DFT results

Formula & Space group & Method & Unscreened plasma energy of the conduction electrons [eV] & Unscreened plasma energy (minimum over polarisation directions) [eV] & Energy of the lowest plasmon mode [eV] & −ε$_{1}$/ε$_{2}$ at 633 nm & Solar absorptance of an opaque sample [%] & Visible light transmittance of a 10 nm film [%] \\
\hline
Ti-Pd-Au compound Ti$_{4}$PdAu & P4/mmm, tetragonal & r2SCAN & 3.72 & 2.88 & 12.58 & 0.13 & 40 & 18 \\
Ba-Ir-Sn compound BaIr$_{2}$Sn$_{2}$ & P4/nmm, tetragonal & r2SCAN & 3.40 & 1.86 & 11.99 & 0.04 & 42 & 29 \\